{"compound": "FePdNi4", "space_group": "C2/m", "system": "(100) surface, 3.8 Å film", "method": "PBEsol", "net magnetization [μ_B/atom]": 1.05}
{"compound": "ZnPtSr", "space_group": "P-6m2", "system": "(11-20) surface, 4.3 Å film", "method": "r2SCAN", "remark": "doubtful", "mean density of states in a window of roughly ±0.2 eV centred on EF [states/eV per atom]": 0.345}
{"compound": "Hf3SSe3Te2", "space_group": "P3m1", "system": "Cl substituting for S, 1 in 4", "method": "rVV10", "ΔE_sub [eV]": 0.16}
{"compound": "Co3Pd", "space_group": "P63/mmc", "system": "(10-10) surface, 8.9 Å film", "method": "WC", "vacuum work function [eV]": 4.84}
{"compound": "SnIn2O5", "space_group": "Cmcm", "method": "HSE06", "calculated lowest direct bandgap [eV]": 3.084}
{"compound": "PdNb2", "space_group": "I4/mcm", "method": "r2SCAN", "mean atomic volume [A^3/atom]": 17.4}
{"compound": "CdLiCsO2", "space_group": "P-1", "system": "(0 1 0) surface, 16.9 Å film", "method": "r2SCAN", "γ_surf [J m-2]": 0.57}
{"compound": "Sn2ZnLu", "space_group": "P4/nmm", "method": "r2SCAN+SOC", "mean density of states in a window of roughly ±0.2 eV centred on EF [states/eV per atom]": 0.370}
{"compound": "PtRu4", "space_group": "P6_3/mmc", "method": "PBEsol", "mean density of states in a window of roughly ±0.4 eV centred on EF [states/eV per atom]": 0.926, "Hill-averaged shear modulus GH [GPa]": 163.0, "VRH-averaged elastic modulus E [GPa]": 420.1, "C11 [GPa]": 576.6, "C12 [GPa]": 221.7, "C13 [GPa]": 195.7}
{"compound": "Sn2AuPdLa", "space_group": "P4/nmm", "system": "neutral Au vacancy, 30-atom cell", "method": "HSE06", "mean density of states in a window of roughly ±0.4 eV centred on EF [states/eV per atom]": 0.372}
{"compound": "tin monoarsenide", "system": "(100) slab, about 8 Å thick, with Ga for the outermost Sn", "method": "LDA", "vacuum work function [eV]": 4.82}
{"compound": "GaAgMgCa", "space_group": "F-43m", "method": "PET-OMAD-S (machine-learned potential)", "remark": "without LO-TO splitting", "highest optical phonon frequency at Γ [1/cm]": 218}
{"compound": "NiCoLa", "space_group": "P-6m2", "system": "neutral native Co interstitial, 24-atom cell, from the pure elements", "method": "HSE06", "remark": "doubtful: it includes the strain energy of another functional's geometry", "defect formation energy [eV]": -3.80}
{"compound": "NaCoCa2N", "space_group": "P4/mmm", "method": "r2SCAN", "cell parameter a [Å]": 5.181, "c lattice constant [Å]": 3.589, "D_calc [g/cm^3]": 3.035, "mean distance to the closest neighbouring atom [Å]": 2.384, "mean bond length at the Ca site for 2-fold coordination [Å]": 2.591}
{"compound": "In4AuSb", "space_group": "R-3m", "method": "HSE06", "remark": "doubtful: it includes the strain energy of another functional's geometry", "formation energy [eV atom⁻¹]": -0.10}
{"compound": "tetragonal strontium hafnium oxide", "space_group": "I4/mcm", "system": "Sb replacing Hf, 1 in 6", "method": "r2SCAN", "ΔE_sub [eV]": 8.21}
{"compound": "RbCl2", "space_group": "I4/mmm", "system": "Se replacing Cl (6-fold site), 1 in 20", "method": "v2-sregTM", "total magnetic moment per cell [μB]": 1.03, "max. atomic spin moment ms [μB]": 0.422}
{"compound": "In3Zr5", "space_group": "P6_3/mcm", "system": "neutral native Zr interstitial, 32-atom cell", "method": "LDA", "mean density of states in a window of roughly ±0.4 eV centred on EF [states/eV per atom]": 1.041}
{"compound": "BaO6Cl2", "space_group": "Fdd2", "system": "Se replacing Cl, 1 in 8", "method": "r2SCAN+D3(BJ)", "total magnetic moment per cell [μB]": 1, "max. atomic spin moment ms [μB]": 0.223}
{"compound": "Sr3Ca4Zn", "space_group": "P4/mmm", "system": "neutral Ca-on-Sr antisite (site 2 of 2), 32-atom cell, from the pure elements", "method": "PET-MAD-S 1.6 (machine-learned potential)", "defect formation energy [eV]": -0.03}
{"compound": "HfZrTaTe4Se2", "space_group": "Cm", "method": "r2SCAN+D3(BJ)", "D_calc [g/cm^3]": 7.415, "mean distance to the closest neighbouring atom [Å]": 2.721, "cell parameter a [Å]": 14.66, "b-axis lattice constant [Å]": 3.803, "c lattice constant [Å]": 9.570, "lattice parameter β (conventional cell) [°]": 110.1}
{"compound": "Si2Se", "system": "neutral antisite Si on the Se sublattice in a sheet, 24-atom cell", "method": "HSE06", "height difference Δz between the highest and lowest atoms [Å]": 7.147, "average outward relaxation of the first-neighbor shell around the defect [Å]": -0.074, "max. displacement of host atoms [Å]": 0.618}
{"compound": "PdNb3S6", "space_group": "R-3", "system": "(11-20) surface, 8.7 Å film", "method": "HSE06", "mean density of states in a window of roughly ±0.2 eV centred on EF [states/eV per atom]": 0.282}
{"compound": "SnMgSr", "space_group": "Pnma", "system": "(1 0 0) surface, 8.1 Å film", "method": "LDA", "calculated bandgap [eV]": 0.00}